According to r2SCAN molecular dynamics, the recoil ejection of Cl from the surface of dimerized Si(100) (2×1) with a single Cl chemisorbed on every dimer atom (kick 50° from the outward normal at a random open azimuth to the Cl atom, which has 1 Cl-Si bond to the surface and is outermost, 1.18 nm² cell at 0 K, one trajectory after a recoil of 5.899 eV) has a magnetization integrated over the atomic spheres of the Cl at 16.68 fs of 0.00 μB, a magnetization integrated over the atomic spheres of the Cl at 39.2 fs of 0.00 μB, a magnetization integrated over the atomic spheres of the Cl at 68.08 fs of 0.53 μB, a magnetization integrated over the atomic spheres of the Cl at 99.98 fs of 0.55 μB, a magnetization integrated over the atomic spheres of the Cl at 129.4 fs of 0.53 μB and a magnetization integrated over the atomic spheres of the Cl at 162.96 fs of 0.47 μB.
According to r2SCAN molecular dynamics, the recoil ejection of Cl from the surface of Cl/Si<sub>0.5</sub>Ge<sub>0.5</sub>(100)-(2×1) at a coverage of 1 Cl per dimer atom (kick 50° from the outward normal at a random open azimuth to the Cl atom, which has 1 Cl-Ge bond to the surface and is outermost, 1.22 nm² cell at 0 K, one trajectory after a recoil of 5.251 eV) has a magnetization integrated over the atomic spheres of the Cl at 16.89 fs of 0.00 μB, a magnetization integrated over the atomic spheres of the Cl at 39.75 fs of 0.00 μB, a magnetization integrated over the atomic spheres of the Cl at 69.73 fs of 0.41 μB and a magnetization integrated over the atomic spheres of the Cl at 102.16 fs of 0.48 μB.